Calculated properties

TlMnVBr6 (C2); r2SCAN+U+rVV10; sizes of spin moments (with spin-orbit coupling, Mn) 4.54 μB; sizes of spin moments (with spin-orbit coupling, V) 1.87 μB; net spin moment (with spin-orbit coupling) 7.00 μB per formula unit
Dy3ReO7 (dysprosium rhenium oxide) (C2221); DFT-HSE06 (remark: 4f levels left out); computed band gap 1.84 eV
LaCuSi2 (Cmcm); DFT-r2SCAN; quadrupole coupling size (Cu) 1.96 MHz; highest NQR line (Cu) 1.04 MHz
SmCuSi (samarium copper silicide) (P63/mmc); DFT-r2SCAN; states at the Fermi level per eV per atom of its element (Sm 5d) 0.89; states at the Fermi level per eV per atom of its element (Cu 3d) 0.078; states at the Fermi level per eV per atom of its element (Si 3p) 0.20
Na2LaCeSe4 (P2/m); r2SCAN+rVV10; energy above hull 0.0 meV/atom; cohesive energy 4.69 eV/atom; density 4.80 g/cm³
Ba2La2Bi2P (I4/mmm); r2SCAN+rVV10; interband ε2 (3 eV) 9.6; interband ε2 (5 eV) 5.8
Ag8Sb5As3S16 (P1); DFT-r2SCAN; electron mass (along a) 0.31 m_e; electron mass (at 17° from the normal to the ac plane) 1.4 m_e; electron mass (at 17° from c) 4.1 m_e
BaMgGa2 intermetallic (P21/m); DFT-r2SCAN; plasma frequency 2.59 eV; rms Fermi velocity 4.40 ×10⁵ m/s; resistivity times mean free path 33.6 ×10⁻¹⁶ Ω m²; lowest plasma frequency 1.34 eV; highest plasma frequency 3.27 eV; resistivity times mean free path along best axis 21.1 ×10⁻¹⁶ Ω m²
TaMo3Fe8 (P3m1); DFT-r2SCAN; mean Bader charge (Ta) 0.99 e; mean Bader charge (Mo) 0.25 e; mean Bader charge (Fe) -0.22 e
SrCo2In9 intermetallic (P6/mmm); DFT-r2SCAN; states at the Fermi level 0.21 per eV per atom
C12H8F2N2O2 (P-1); r2SCAN+rVV10; nearest neighbours (C–C) 1.38 Å
Ba2In2Bi2P (barium indium bismuth phosphide) (C2/m); r2SCAN+rVV10; band centre from the Fermi level (filled shells, Bi 6s) -10.71 eV; electrons per atom (filled shells, Bi 6p) 3.7; band centre from the Fermi level (filled shells, Bi 6p) -2.16 eV; electrons per atom (filled shells, P 3p) 4.4; band centre from the Fermi level (filled shells, P 3p) -2.33 eV
Sr3Bi2O (strontium bismuth oxide) (Pbam); r2SCAN+rVV10; field gradient Vzz (O) 0.72 ×10²¹ V/m²; field gradient's asymmetry (O) 0.22; quadrupole coupling size (O) 0.445 MHz; highest NQR line (O) 0.132 MHz
Hf2V3Ru intermetallic (P63/mmc); DFT-r2SCAN; states at Fermi level with spin-orbit coupling 0.63 per eV per atom; cohesive energy with spin-orbit coupling 5.67 eV/atom
NdBr2Cl (Cmcm); r2SCAN+rVV10 shifted to the HSE06 gap; refractive index at long wavelengths 2.00; electronic permittivity 4.02; refractive index at 589 nm 2.06; birefringence at long wavelengths 0.100; birefringence at 589 nm 0.111; Abbe number 28
CuAg5 (P4/mmm); DFT-r2SCAN; colour CIELAB (L*) 95; colour CIELAB (a*) 0.00; colour CIELAB (b*) 14; colour CIELAB (C*) 14
Bi2FeAlO6 (bismuth iron aluminum oxide) (R3); r2SCAN+U; bulk over shear modulus 2.30; longitudinal sound speed 4.77 km/s; transverse sound speed 2.50 km/s; mean sound speed 2.80 km/s; Debye temperature 365 K; minimum lattice thermal conductivity 1.0 W/(m K)
Y2Mg intermetallic (Cmcm); DFT-r2SCAN; elastic constant (C44) 4.0 GPa; elastic constant (C55) 40.4 GPa; elastic constant (C66) 39.1 GPa
Tl2AgIrCl6 (thallium silver iridium chloride) (Fm-3m); r2SCAN+rVV10; volume 24.5 Å³/atom
Mg3PtSn intermetallic (C2/m); DFT-r2SCAN; resistivity times mean free path along worst axis 29.1 ×10⁻¹⁶ Ω m²
C18H15N3O4 (P-1); r2SCAN+rVV10 shifted to the HSE06 gap; refractive index at 589 nm (at 46° from a) 1.52; refractive index at 589 nm (at 38° from c) 1.98; refractive index at 589 nm (at 45° from b) 2.13
La2Rh3Bi2 intermetallic (I213); DFT-r2SCAN; states at the Fermi level per eV per atom of its element (La 5d) 0.34; states at the Fermi level per eV per atom of its element (La 4f) 0.042; states at the Fermi level per eV per atom of its element (Rh 4d) 0.33; states at the Fermi level per eV per atom of its element (Bi 6s) 0.018; states at the Fermi level per eV per atom of its element (Bi 6p) 0.46
NaPb2BiBr8 (P2/m); r2SCAN+rVV10; electron mass (at 18° from [10−1]) 0.63 m_e; electron mass (at 21° from [101]) 0.92 m_e; electron mass (along b) 6.1 m_e
Lu(BH4)3 (Fm-3c); r2SCAN shifted to the HSE06 gap; onset of direct absorption at 10 per μm 6.20 eV; direct absorption at 589 nm 0.00 per μm; efficiency of an ideal solar cell 0.5 μm thick by direct absorption 0.0 %